{"formula": "triclinic CsIrHBr6", "sg": "P1", "xc": "r2SCAN+rVV10 shifted to the HSE06 gap", "refractive index at 589 nm for light polarized at 27° to a": 1.14, "principal refractive index at 589 nm (axis inclined 15° to c)": 1.82, "index of refraction at 589 nm along a principal axis tilted 16° from b": 1.90}
{"formula": "tetragonal RbMg4As2P", "sg": "P4/mmm", "xc": "r2SCAN+rVV10 shifted to the HSE06 gap", "ordinary refractive index at 589 nm": 2.93, "refractive index along the c axis at 589 nm": 2.91}
{"formula": "rhombohedral RbAg2IrCl6 (rubidium silver iridium chloride)", "sg": "R-3", "xc": "r2SCAN+rVV10 shifted to the HSE06 gap", "ordinary refractive index at 589 nm": 1.90, "refractive index along the c axis at 589 nm": 1.83}
{"formula": "monoclinic LiCuRuF6 (lithium copper ruthenium fluoride)", "sg": "Pc", "xc": "r2SCAN shifted to the HSE06 gap", "refractive index at 589 nm for light polarized at 51° to a": 2.31, "refractive index for 589 nm light polarised parallel to the b-axis": 3.16, "principal refractive index at 589 nm (axis inclined 27° to c)": 3.24}
{"formula": "triclinic Ba8Ga10O5(BO3)12", "sg": "P-1", "xc": "r2SCAN shifted to the HSE06 gap", "principal refractive index at 589 nm (axis inclined 48° to c)": 1.68, "refractive index at 589 nm for light polarized at 31° to a": 1.71, "index of refraction at 589 nm along a principal axis tilted 11° from b": 1.73}
{"formula": "rhombohedral RbIn2NpCl6 (rubidium indium neptunium chloride)", "sg": "R3", "xc": "r2SCAN+rVV10 shifted to the HSE06 gap", "ordinary refractive index at 589 nm": 1.86, "refractive index along the c axis at 589 nm": 1.87}
{"formula": "rhombohedral Li2Fe3VO8 (lithium iron vanadium oxide)", "sg": "R-3m", "xc": "r2SCAN+U shifted to the HSE06 gap", "ordinary refractive index at 589 nm": 2.57, "refractive index along the c axis at 589 nm": 3.12}
{"formula": "monoclinic Na2(OH)F", "sg": "P21/m", "xc": "r2SCAN+rVV10 shifted to the HSE06 gap", "refractive index for 589 nm light polarised parallel to the b-axis": 1.40, "principal refractive index at 589 nm (axis inclined 9° to c)": 1.41, "n (λ = 589 nm, E nearly ⊥ bc)": 1.43}
{"formula": "monoclinic Li4InSbO6", "sg": "C2", "xc": "r2SCAN shifted to the HSE06 gap", "n(589 nm, E ⊥ ab)": 1.82, "refractive index along the a axis at 589 nm": 1.85, "refractive index for 589 nm light polarised parallel to the b-axis": 1.85}
{"formula": "Eu2TeBr2", "sg": "R-3m", "xc": "r2SCAN+rVV10 shifted to the HSE06 gap", "ordinary refractive index at 589 nm": 2.44, "refractive index along the c axis at 589 nm": 2.21}
{"formula": "orthorhombic NbO(AsO4)", "sg": "Pnma", "xc": "r2SCAN shifted to the HSE06 gap", "refractive index along the a axis at 589 nm": 1.91, "refractive index for 589 nm light polarised parallel to the b-axis": 2.01, "refractive index along the c axis at 589 nm": 1.94}
{"formula": "trigonal TlErGeBr6", "sg": "P312", "xc": "r2SCAN+rVV10 shifted to the HSE06 gap", "ordinary refractive index at 589 nm": 2.18, "refractive index along the c axis at 589 nm": 2.14}